Simulation summary

DFT (PBEsol) gives the O$_{\mathrm{F}}$ defect (5-fold site) in Fr$_2$CuF$_5$ (P4/mmm, #123) (20% O) (remark: doubtful: it relaxed to a cell whose proportions differ from the given one's by over 8%) a density of states within about 0.4 eV of the Fermi level of 0.525 states/eV per atom, a spin polarisation near the Fermi level of -50.14 %, a net spin moment of the cell of 1 μB and a largest spin moment on one atom of 0.478 μB. DFT (PBEsol) predicts that NiPt (I4$_1$/amd, #141) (remark: doubtful) has a magnetocrystalline anisotropy (positive for an easy axis) of -0.164 meV/atom and a magnetocrystalline anisotropy per volume (positive for an easy axis) of -2.039 MJ/m³. HSE06 hybrid DFT gives the (10-10) facet of Ca$_3$PtGa$_3$Sn$_2$ (P-62m, #189) (6.2 Å film) a density of states within about 0.2 eV of the Fermi level of 0.582 states/eV per atom. PBEsol+DMFT predicts that the H$_{\mathrm{i}}$ (q = 0) defect in CaCr$_2$Se$_4$ (P2/m, #10) (28-atom cell) has a largest lasting moment of a d shell in the paramagnet of 3.860 μB and a largest instantaneous moment of a d shell of 3.982 μB. r2SCAN+D3(BJ) predicts that the Bi$_{\mathrm{Ge}}$ defect in Sr$_3$GeO (Imma, #74) (1 in 8) has a substitution energy of -0.54 eV. rev-vdW-DF2 predicts that Ag substituting for Au in AuAl (Pnma) (25% Ag) (remark: doubtful: the cells may differ in a second way, such as a distortion that only some of them made, so their differences needn't come from the stated change) has a density of states within about 0.4 eV of the Fermi level of 0.236 states/eV per atom. optB88-vdW predicts that Sc8P2TeSeS4 (#12) has a density of states within about 0.4 eV of the Fermi level of 0.496 states/eV per atom. HSE06 hybrid DFT gives the (100) facet of InSn$_3$ (I4/mmm, #139) (7.0 Å film) a calculated band gap of 0.00 eV. SCAN+rVV10 predicts that TiTeSe$_2$ (Pm, #6) has a density of states within about 0.4 eV of the Fermi level of 0.232 states/eV per atom. DFT (PBEsol) predicts that the Zr$_{\mathrm{Mn}}$ (q = 0) defect in HfZrMnFe (F-43m, #216) (32-atom cell) has a mean outward shift of the defect site's first shell of neighbours of 0.113 Å and a largest shift of a host atom of 0.120 Å. r2SCAN meta-GGA predicts that In substituting for Ga (2-fold site) in SrNi2Ga9 (P6/mmm) (1 in 18) has a density of states within about 0.4 eV of the Fermi level of 0.325 states/eV per atom. DFT (PBEsol) gives the Al$_{\mathrm{Sn}}$ defect (site 1 of 2) in Ba$_2$AuSn$_3$ (Fmmm, #69) (1 in 12) a substitution energy of 0.39 eV. r2SCAN+SOC predicts that the (100) facet of LaSnSe (P4/nmm, #129) (4.2 Å film) (remark: doubtful) has a density of states within about 0.2 eV of the Fermi level of 0.166 states/eV per atom. HSE06 hybrid DFT predicts that Sr4NiPd3Se8 (C2/m) has a calculated band gap of 1.06 eV. r2SCAN+rVV10 gives the As$_{\mathrm{In}}$ (q = 0) defect (site 3 of 7) in In$_7$PAs$_4$Sb$_2$ (R3m, #160) (42-atom cell, from the pure elements) (remark: doubtful: it includes the strain energy of another functional's geometry) a formation energy of 1.41 eV. r2SCAN+rVV10 gives the I$_{\mathrm{Se}}$ defect (site 8 of 8) in In$_5$Ga$_3$Se$_8$ (Pm, #6) (1 in 16) a substitution energy of 1.26 eV. SevenNet-l3i5 (machine-learned potential) predicts that a neutral Zn vacancy (4-fold site) in Sr2Zn3O5 (Immm) (50-atom cell, from the pure elements) has a formation energy of 2.48 eV. DFT-LDA predicts that an ultrathin sheet of zirconium(IV) telluride (R-3m, #166) (2 layers) has a density of states within about 0.2 eV of the Fermi level of 0.297 states/eV per atom. DFT-LDA gives PbCdSn2S4 (C2/m) a volume of 22.9 Å³ per atom. r2SCAN+D3(BJ)-ATM predicts that the (110) facet of hafnium germanate (I4$_1$/amd, #141) (11.8 Å film) has an electron affinity of 3.93 eV. HSE06 hybrid DFT gives the (100) facet of Ta$_3$Mo (Pmma, #51) (4.6 Å film) (remark: doubtful: it includes the strain energy of another functional's geometry) a surface energy of 2.83 J/m². PET-MAD-S 1.6 (machine-learned potential) predicts that Lu substituting for Sc (site 3 of 3) in Y2Sc3In2N7 (R3m) (1 in 9) has a substitution energy of 0.04 eV. r2SCAN meta-GGA gives an ultrathin sheet of CuZnBi a work function of 4.04 eV. r2SCAN meta-GGA predicts that the F$_{\mathrm{O}}$ defect in PbFCl-type yttrium oxide chloride (1 in 8) has a lattice constant a of 3.873 Å, a lattice constant c of 6.719 Å, a mean distance from the doped site to its 4 nearest neighbours of 2.382 Å and a change in volume per atom of -0.586 %. r2SCAN+D3(BJ)-ATM predicts that the Re$_{\mathrm{Cu}}$ defect in L12-ordered Au$_3$Cu (1 in 8) has a substitution energy of 3.23 eV. r2SCAN meta-GGA predicts that Ag substituting for Sn (6-fold site) in Sn3As2Se6 (P-3) (1 in 9) has a lattice constant a of 7.185 Å, a lattice constant c of 6.797 Å, a mean distance from the doped site to its 6 nearest neighbours of 2.897 Å and a change in volume per atom of -3.187 %. DFT (PBEsol) gives SrY$_4$Se$_5$ (R-3m, #166) a bulk modulus of 76 GPa. PBEsol+U gives the (100) facet of copper(II) niobate (P-1, #2) (14.6 Å film) (remark: not the ground state) a magnetic moment of 0.11 μB per atom. DFT (PBEsol) gives Nb4AlB (P4/mcc) a bulk modulus of 192 GPa. r2SCAN+SOC predicts that Al substituting for Si (site 2 of 4) in TiNi3Si8 (C2/m) (1 in 24) has a density of states within about 0.4 eV of the Fermi level of 0.325 states/eV per atom. SevenNet-0 (machine-learned potential) gives the Ru$_{\mathrm{Si}}$ defect in ZrNi$_2$Si$_2$ (I4/mmm, #139) (1 in 10) a substitution energy of 1.64 eV. DFT-LDA gives a (001) film of Nb (about 14 Å thick) a density of states within about 0.2 eV of the Fermi level of 1.093 states/eV per atom.